First-principles data

Crystal; Symmetry; System; Functional; Remark; Result
tetragonal Ag12Ga3Sn; P4/mmm, no. 123; -; HSE06; -; density of states within about 0.4 eV of the Fermi level 0.265 states/eV per atom
CoAuCuBi3; P-3m1; -; PBEsol; -; density of states within about 0.4 eV of the Fermi level 0.654 states/eV per atom
Mg2Ni10As3P; C2; +1.5% biaxial strain in the (010) plane; WC; -; density of states within about 0.4 eV of the Fermi level 0.644 states/eV per atom
monoclinic Ta5S8; C2/m, no. 12; biaxial ε∥ = +2.4%, (100) plane; rev-vdW-DF2; -; "density of states within about 0.4 eV of the Fermi level 0.407 states/eV per atom; energy relative to the unstrained cell 15.19 meV/atom; mean in-plane stress, positive in tension 5.516 GPa"
trigonal AgNi3Cu2; P-3m1, no. 164; -; HSEsol; doubtful: the cell isn't fully relaxed; "density of states within about 0.4 eV of the Fermi level 0.302 states/eV per atom; spin polarisation near the Fermi level -19.81 %; largest spin moment on one atom 0.928 μB"
orthorhombic Zn2SnPbAs2Sb2; Fmm2, no. 42; -; HSE06; -; density of states within about 0.4 eV of the Fermi level 0.089 states/eV per atom
cubic PuB12; Fm-3m, no. 225; uniaxial strain ε = +2% along [001]; PBEsol+SOC; -; "density of states within about 0.4 eV of the Fermi level 0.268 states/eV per atom; largest spin moment on one atom 3.787 μB; largest orbital moment on one atom, in size 1.516 μB"
orthorhombic La2AsSe; Fmmm, no. 69; -; PBEsol; -; "density of states within about 0.4 eV of the Fermi level 0.424 states/eV per atom; energy relative to the Pmmn order -1.894 meV/atom"
trigonal TaHf7N4; P3m1, no. 156; -; r2SCAN; -; density of states within about 0.4 eV of the Fermi level 0.518 states/eV per atom
hexagonal NaLaNiCuAs2; P-6m2, no. 187; biaxial ε∥ = +1.6%, (0001) plane; PBEsol; -; "density of states within about 0.4 eV of the Fermi level 0.563 states/eV per atom; energy relative to the unstrained cell 6.271 meV/atom; mean in-plane stress, positive in tension 3.010 GPa"
C18H10F2N2O4; P-1; at 3 GPa; PBEsol+D3(BJ); -; density of states within about 0.4 eV of the Fermi level 0.078 states/eV per atom
Hf3Zr2VN6; P3m1; +1% biaxial strain in the (0001) plane; PBEsol; -; "density of states within about 0.4 eV of the Fermi level 0.420 states/eV per atom; energy relative to the unstrained cell 4.070 meV/atom; mean in-plane stress, positive in tension 5.594 GPa"
orthorhombic Ru3Pd3Al5Ga; Cmm2, no. 35; -; LAK; -; density of states within about 0.4 eV of the Fermi level 0.210 states/eV per atom
trigonal TiVPb2S8; P-3m1, no. 164; -; MS0; -; "density of states within about 0.4 eV of the Fermi level 0.257 states/eV per atom; spin polarisation near the Fermi level 58.95 %; largest spin moment on one atom 1.503 μB"
Co5NiAl6; Cmmm; on the lattice of Ru5NiAl6; PBEsol; -; "density of states within about 0.4 eV of the Fermi level 0.596 states/eV per atom; spin polarisation near the Fermi level 11.04 %; largest spin moment on one atom 0.488 μB"
hexagonal HfCo6Ge6; P6/mmm, no. 191; biaxial ε∥ = -0.8%, (10-10) plane; PBEsol; -; "density of states within about 0.4 eV of the Fermi level 0.681 states/eV per atom; energy relative to the unstrained cell 2.240 meV/atom; mean in-plane stress, positive in tension -3.570 GPa"